Q: What does GGA-PBEsol give for orthorhombic Ca2Au (Cmce, orthorhombic) (under uniaxial strain of +0.5% in the [100] direction) (remark: without LO-TO splitting)?
A: The highest zone-center phonon is 178 cm⁻¹.

Task: estimate the PET-OMat-S (machine-learned potential) result for Cr3Si-type V3Ge.
Answer: lowest optical phonon at the zone centre (negative if imaginary) 120.8 cm⁻¹

Task: estimate the r2SCAN meta-GGA result for Ca3GeS4 (Pmm2).
Answer: hole mass (harmonic mean over directions) 0.678 m_e

Task: estimate the CAM-B3LYP result for monoclinic HfZr2O6 (Cm, monoclinic).
Answer: calculated smallest direct gap 9.093 eV

Q: What does vdW-DF2 give for 2H-AuAlO2 (P6_3/mmc, hexagonal)?
A: The formation energy is -2.15 eV per atom.

Task: estimate the HSE06 hybrid DFT result for trigonal RbMgSbCl6 (P312, trigonal).
Answer: electron effective mass 1.27 electron masses

Q: What does GGA-PBEsol give for tetragonal SrMgO2 (P4/nmm, tetragonal) (constrained to the BaMgO2 lattice)?
A: The static dielectric constant is 70.0.

Task: estimate the GGA-PBEsol result for trigonal BeZn5Se6 (P3m1, trigonal).
Answer: hole mass (harmonic mean over directions) 0.304 m_e, shear modulus (Hill average) 30.10 GPa, Young's modulus (Hill average) 78.46 GPa, elastic constant C11 107.0 GPa and elastic constant C12 49.10 GPa